Calculated properties

Compound  Space group  System  Theory  Remark  Result
Co3NiCu3  Imm2, orthorhombic  (010) slab, 7.0-Å-thick slab  DFT-PBEsol  -  N(E) within ~0.2 eV of EF 0.918 states/eV per atom; spin polarisation near the Fermi level -59.52 %; max. atomic spin moment ms 1.835 μ_B
HfIrSn  F-43m, cubic  (110) slab, 11.1-Å-thick slab  vdW-DF-cx  -  N(E) within ~0.2 eV of EF 0.914 states/eV per atom
NaMn3O6  C2/m  (100) surface, 9.4 Å film  HISS  -  max. atomic spin moment ms 3.413 μ_B
Sr2Au4Ge3As  P-4m2, tetragonal  neutral Au vacancy (site 1 of 3), 30-site supercell, all Δμ = 0 relative to the elemental phases  rev-vdW-DF2  doubtful: it includes the strain energy of another functional's geometry  formation enthalpy 0.9 eV
Ir5Rh4  I4/mmm, tetragonal  (100) slab, 16.1-Å-thick slab  DFT-r2SCAN  -  nearest-neighbor distance averaged over all atoms 2.635 Å; slab thickness d between the centres of the outermost atoms 14.64 Å; shortest interatomic contact 2.562 Å
Co2Pt  I4/mmm, tetragonal  neutral antisite Pt on the Co sublattice, 27-site supercell  PBEsol+DMFT  -  largest persistent d-electron local moment in the paramagnet 1.043 μ_B; largest instantaneous d-shell magnetic moment 1.713 μ_B
ordered W0.625Mo0.375  P4/mmm, tetragonal  neutral W vacancy (site 1 of 3), 32-site supercell  DFT-HSE06  -  N(E) within ~0.4 eV of EF 0.440 states/eV per atom
Y5Ag2In  I4/mcm, tetragonal  neutral In vacancy, 32-site supercell  r2SCAN+D3(BJ)-ATM  -  N(E) within ~0.4 eV of EF 1.067 states/eV per atom
Ba2InGaO5  Ima2, orthorhombic  substitutional Zn impurity at the Ga site, on 1 of 4 sublattice sites  DFT-PBEsol  -  a-axis length 15.50 Å; unit cell dimension b 6.110 Å; length of lattice vector c 5.906 Å; average distance from the dopant site to its 4 nearest neighbors 1.927 Å; relative change in mean atomic volume 0.112 %
V2Nb2C3Si  P3m1, trigonal  substitutional Ta impurity at the vanadium site (site 3 of 4), 25% Ta doping  r2SCAN+rVV10  -  N(E) within ~0.4 eV of EF 0.471 states/eV per atom
ordered In0.4Ga0.6As0.2Sb0.8  Cm, monoclinic  -  HSEsol  -  computed ε(lowest unoccupied) − ε(highest occupied) 0.076 eV
CsRbSrSe2O8  R3m, rhombohedral  -  DFT-HSE06  -  E_f -1.6 eV/atom
La2PtPd5  Pbam, orthorhombic  -  DFT (LDA)  -  N(E) within ~0.4 eV of EF 0.400 states/eV per atom
LuSbI6  C2, monoclinic  ultrathin sheet, number of layers: 3  r2SCAN+D4  -  cleaving energy 0.1 J/m^2
Hf2AlN MAX phase  P63/mmc  neutral N-on-Al antisite, 32-atom cell  OFR2  -  N(E) within ~0.4 eV of EF 0.371 states/eV per atom
Au3Sn  Cmcm, orthorhombic  -  SG4  doubtful: it includes the strain energy of another functional's geometry  E_f 0.0 eV/atom
B2 IrAl  Pm-3m, cubic  substitutional Li impurity at the Ir site, on 1 of 16 sublattice sites  PET-OMat-S (machine-learned potential)  -  substitution energy 1.0 eV
L12 TiIr3  Pm-3m, cubic  substitutional As impurity at the Ir site, on 1 of 24 sublattice sites  DFT-r2SCAN  -  N(E) within ~0.4 eV of EF 0.568 states/eV per atom
MnFe3Ni6  P2_1/m, monoclinic  -  DFT-r2SCAN  -  average distance from Fe to its 12 nearest neighbors 2.512 Å
PtBi2Se  R-3m, rhombohedral  neutral Se vacancy, 28-site supercell  r2SCAN+SOC  -  N(E) within ~0.4 eV of EF 0.516 states/eV per atom
Hf2TaSe6  R-3, rhombohedral  ultrathin sheet, 1L  rVV10  doubtful  N(E) within ~0.2 eV of EF 0.454 states/eV per atom
SrInSnH  P3m1, trigonal  -  r2SCAN0  -  computed VBM–CBM gap 1.6 eV
Ag7Cu  Cmmm, orthorhombic  -  PET-OMat-S (machine-learned potential)  without LO-TO splitting  ω_max(Γ) 169 1/cm
C54 TiSi2  -  substitutional Ag impurity at the Si site, on 1 of 24 sublattice sites  BEEF-vdW  -  N(E) within ~0.4 eV of EF 0.448 states/eV per atom